Relaxed structures from a DFT study of Al on Y's site in Y2O3 (Ia-3)

They can include metastable forms, forms that only their symmetry keeps from distorting, and reference structures, such as a clean host or a free molecule. Many lattices were held, and may come from another functional. Learned potentials proposed many of the starting structures, and made any amorphous part.

A supercell with the defect (1 Al, 48 O and 31 Y atoms, charge +1, net moment 1 μB), relaxed in r2SCAN:
80
Lattice="0 10.6089 0 0 0 -10.6089 -10.6089 0 0" pbc="T T T"
Y -2.652 2.301 -10.601
Y -0.002 5.308 -10.602
O -6.84 1.379 -9.584
O -3.813 3.926 -9.564
O -1.496 9.243 -9.577
O -9.107 6.671 -9.538
O -9.547 3.769 -9.261
O -6.343 9.125 -9.266
O -1.031 1.483 -9.234
O -4.258 6.8 -9.235
O -3.949 1.032 -9.128
O -6.695 4.245 -9.147
O -1.372 6.356 -9.115
O -9.234 9.594 -9.098
Y -5.299 2.656 -8.305
Y -10.599 7.96 -8.303
Y -2.306 0 -7.958
Y -8.288 5.308 -7.954
Y -2.985 5.304 -7.957
Y -7.614 10.606 -7.965
Y -10.6 2.643 -7.611
Y -5.302 7.959 -7.627
O -9.218 1.034 -6.776
O -1.369 4.253 -6.785
O -6.689 6.365 -6.775
O -3.936 9.569 -6.785
O -6.328 1.492 -6.666
O -4.257 3.803 -6.686
O -1.021 9.117 -6.668
O -9.547 6.842 -6.646
O -9.104 3.934 -6.356
O -3.807 6.683 -6.355
O -6.819 9.232 -6.36
O -1.471 1.354 -6.315
Y -7.925 2.328 -5.34
Y -2.661 2.98 -5.303
Y -10.602 5.327 -5.298
Y -5.291 5.304 -5.305
Y -7.927 7.653 -5.267
Y -2.646 8.291 -5.298
Y -10.593 10.584 -5.295
Y -5.329 10.574 -5.294
O -3.876 1.366 -4.258
O -6.794 3.915 -4.261
O -1.493 6.674 -4.254
O -9.711 1.713 -4.06
O -1.033 3.792 -3.919
O -6.345 6.792 -3.932
O -4.26 9.11 -3.924
O -8.909 9.51 -3.925
O -3.933 4.233 -3.803
O -9.223 6.419 -3.796
O -1.355 9.565 -3.808
O -6.863 0.96 -3.723
Y -5.335 2.641 -2.989
Y -10.592 7.99 -2.924
Y -3.004 0 -2.654
Y -7.618 5.312 -2.657
Al -8.011 10.577 -2.678
Y -2.324 5.311 -2.646
Y -0.027 2.665 -2.289
Y -5.337 7.969 -2.32
O -6.84 9.651 -1.626
O -1.367 1.042 -1.485
O -8.906 1.148 -1.536
O -9.229 4.221 -1.493
O -3.947 6.368 -1.512
O -4.267 1.5 -1.386
O -6.346 3.829 -1.384
O -1.076 6.774 -1.382
O -9.699 8.934 -1.2
O -6.807 6.7 -1.058
O -3.871 9.242 -1.053
O -1.498 3.925 -1.037
Y -5.34 0.023 -0.026
Y -7.922 2.987 -0.041
Y -5.3 5.318 -0.005
Y -2.663 7.621 -0.008
Y -7.991 8.294 -0.007
Y -10.604 10.545 -0.045

A supercell with the defect (1 Al, 48 O and 31 Y atoms, charge +1, net moment 1 μB), relaxed in HSE06:
80
Lattice="0 10.6089 0 0 0 -10.6089 -10.6089 0 0" pbc="T T T"
Y -2.653 2.295 -10.598
Y -10.607 5.311 -10.598
O -6.831 1.38 -9.577
O -3.814 3.924 -9.561
O -1.493 9.239 -9.574
O -9.108 6.669 -9.534
O -9.544 3.769 -9.258
O -6.345 9.127 -9.265
O -1.033 1.48 -9.234
O -4.253 6.795 -9.234
O -3.946 1.033 -9.132
O -6.691 4.245 -9.147
O -1.372 6.355 -9.116
O -9.231 9.587 -9.099
Y -5.294 2.656 -8.308
Y -10.598 7.957 -8.308
Y -8.289 5.307 -7.954
Y -2.985 5.301 -7.955
Y -7.611 10.602 -7.968
Y -2.305 10.607 -7.965
Y -10.599 2.641 -7.611
Y -5.3 7.956 -7.626
O -9.214 1.035 -6.775
O -1.367 4.249 -6.779
O -6.687 6.364 -6.77
O -3.937 9.566 -6.781
O -6.328 1.49 -6.667
O -4.252 3.803 -6.683
O -1.027 9.115 -6.672
O -9.545 6.838 -6.646
O -9.101 3.933 -6.358
O -3.809 6.681 -6.357
O -6.814 9.229 -6.36
O -1.468 1.351 -6.323
Y -7.906 2.333 -5.36
Y -2.656 2.98 -5.299
Y -10.601 5.325 -5.294
Y -5.284 5.303 -5.302
Y -7.919 7.642 -5.273
Y -2.648 8.289 -5.296
Y -10.605 10.566 -5.319
Y -5.328 10.569 -5.295
O -3.885 1.364 -4.256
O -6.786 3.916 -4.262
O -1.489 6.672 -4.253
O -9.77 1.771 -4.103
O -1.025 3.786 -3.913
O -6.344 6.789 -3.931
O -4.26 9.11 -3.924
O -8.933 9.541 -3.93
O -3.927 4.231 -3.804
O -9.218 6.425 -3.797
O -1.359 9.564 -3.817
O -6.888 0.979 -3.723
Y -5.334 2.644 -2.988
Y -10.59 7.994 -2.923
Y -3.01 0 -2.654
Y -7.613 5.313 -2.654
Al -8.024 10.583 -2.659
Y -2.315 5.31 -2.645
Y -0.03 2.672 -2.256
Y -5.334 7.965 -2.316
O -6.844 9.646 -1.624
O -1.374 1.042 -1.479
O -8.937 1.155 -1.535
O -9.225 4.228 -1.482
O -3.943 6.366 -1.509
O -4.267 1.494 -1.386
O -6.346 3.832 -1.383
O -1.076 6.769 -1.382
O -9.703 8.923 -1.195
O -6.8 6.699 -1.057
O -3.874 9.24 -1.055
O -1.49 3.923 -1.031
Y -10.598 10.538 -0.053
Y -5.34 0.022 -0.023
Y -7.916 2.991 -0.035
Y -5.295 5.318 -0.005
Y -2.66 7.616 -0.008
Y -7.994 8.293 -0.008

A supercell with the defect (1 Al, 48 O and 31 Y atoms, charge +1, net moment 1 μB), relaxed in PBEsol:
80
Lattice="0 10.6089 0 0 0 -10.6089 -10.6089 0 0" pbc="T T T"
Y -7.97 8.292 -10.601
O -6.818 1.381 -9.567
O -3.817 3.924 -9.561
O -1.481 9.243 -9.583
O -9.115 6.673 -9.547
O -9.544 3.78 -9.261
O -6.342 9.128 -9.26
O -1.031 1.479 -9.238
O -4.256 6.796 -9.232
O -3.94 1.037 -9.137
O -6.694 4.242 -9.149
O -1.375 6.355 -9.131
O -9.227 9.581 -9.112
Y -5.3 2.652 -8.303
Y -10.602 7.961 -8.308
Y -7.607 0 -7.958
Y -2.299 0 -7.957
Y -8.296 5.306 -7.958
Y -2.993 5.306 -7.959
Y -10.603 2.649 -7.609
Y -5.3 7.958 -7.615
O -9.226 1.032 -6.801
O -1.375 4.255 -6.785
O -6.693 6.367 -6.77
O -3.939 9.572 -6.781
O -6.342 1.482 -6.659
O -4.256 3.813 -6.686
O -9.546 6.831 -6.656
O -1.03 9.131 -6.678
O -9.115 3.937 -6.37
O -3.817 6.686 -6.356
O -6.815 9.229 -6.353
O -1.479 1.367 -6.331
Y -10.6 0.031 -5.279
Y -7.966 2.319 -5.319
Y -2.662 2.993 -5.304
Y -10.606 5.32 -5.306
Y -5.297 5.3 -5.305
Y -7.922 7.632 -5.275
Y -2.645 8.307 -5.305
Y -5.332 10.581 -5.29
O -3.875 1.371 -4.255
O -6.793 3.913 -4.254
O -1.485 6.683 -4.254
O -9.688 1.678 -4.084
O -1.057 3.822 -3.921
O -6.348 6.782 -3.929
O -4.257 9.117 -3.922
O -8.918 9.478 -3.883
O -3.937 4.24 -3.808
O -9.222 6.413 -3.809
O -1.362 9.565 -3.82
O -6.843 0.967 -3.706
Y -5.333 2.642 -2.992
Y -10.605 7.977 -2.964
Y -3.01 0.001 -2.654
Y -7.612 5.305 -2.654
Y -2.316 5.306 -2.654
Al -8.03 10.607 -2.661
Y 0 2.635 -2.342
Y -5.334 7.967 -2.317
O -6.846 9.641 -1.608
O -1.362 1.044 -1.487
O -9.223 4.195 -1.499
O -3.936 6.372 -1.5
O -8.917 1.125 -1.439
O -4.259 1.494 -1.387
O -6.348 3.829 -1.381
O -1.059 6.785 -1.387
O -9.699 8.925 -1.214
O -1.485 3.926 -1.053
O -6.794 6.698 -1.056
O -3.874 9.24 -1.055
Y -5.333 0.028 -0.021
Y -2.646 2.302 -0.002
Y -7.92 2.982 -0.032
Y -10.608 5.291 -0.002
Y -5.297 5.313 -0.003
Y -2.663 7.617 -0.005
Y -10.604 10.573 -0.028

A supercell with the defect (1 Al, 48 O and 31 Y atoms, charge +1, net moment 1 μB), relaxed in RPBE:
80
Lattice="0 10.6089 0 0 0 -10.6089 -10.6089 0 0" pbc="T T T"
Y -7.966 8.287 -10.601
O -6.834 1.373 -9.574
O -3.804 3.928 -9.568
O -9.101 6.667 -9.553
O -1.491 9.25 -9.591
O -9.551 3.759 -9.271
O -6.333 9.114 -9.265
O -1.022 1.493 -9.244
O -4.262 6.808 -9.236
O -3.945 1.029 -9.125
O -6.69 4.246 -9.136
O -1.369 6.348 -9.117
O -9.229 9.589 -9.102
Y -5.301 2.652 -8.297
Y -10.601 7.962 -8.303
Y -7.611 -0.001 -7.958
Y -2.306 0 -7.958
Y -8.286 5.305 -7.959
Y -2.986 5.305 -7.959
Y -10.601 2.648 -7.614
Y -5.301 7.958 -7.621
O -9.229 1.022 -6.811
O -1.369 4.26 -6.799
O -6.69 6.362 -6.782
O -3.944 9.58 -6.792
O -6.333 1.495 -6.653
O -4.263 3.8 -6.681
O -1.021 9.116 -6.673
O -9.552 6.85 -6.646
O -9.101 3.943 -6.364
O -1.49 1.359 -6.324
O -3.803 6.681 -6.349
O -6.831 9.236 -6.345
Y -10.594 0.021 -5.28
Y -7.963 2.323 -5.319
Y -2.662 2.984 -5.305
Y -10.605 5.321 -5.307
Y -5.299 5.301 -5.306
Y -7.929 7.647 -5.267
Y -2.646 8.3 -5.306
Y -5.333 10.581 -5.286
O -3.862 1.365 -4.261
O -6.806 3.918 -4.261
O -1.498 6.679 -4.261
O -9.691 1.68 -4.083
O -1.052 3.809 -3.926
O -6.343 6.796 -3.933
O -4.263 9.103 -3.925
O -8.899 9.481 -3.89
O -3.942 4.245 -3.794
O -9.228 6.406 -3.795
O -1.356 9.571 -3.808
O -6.84 0.966 -3.694
Y -5.335 2.641 -2.988
Y -10.607 7.978 -2.959
Y -3.002 0 -2.654
Y -7.619 5.305 -2.655
Y -2.324 5.305 -2.654
Al -8.025 10.606 -2.658
Y -0.002 2.635 -2.345
Y -5.335 7.968 -2.32
O -6.84 9.643 -1.617
O -1.356 1.037 -1.499
O -9.229 4.203 -1.514
O -3.941 6.365 -1.513
O -8.897 1.128 -1.429
O -4.264 1.506 -1.383
O -6.343 3.815 -1.376
O -1.053 6.798 -1.383
O -9.694 8.929 -1.219
O -1.498 3.93 -1.046
O -6.807 6.692 -1.049
O -3.861 9.244 -1.047
Y -5.334 0.027 -0.023
Y -2.647 2.308 -0.001
Y -7.928 2.964 -0.042
Y -10.607 5.29 -0.001
Y -5.299 5.31 -0.003
Y -2.663 7.625 -0.005
Y -10.596 10.583 -0.028
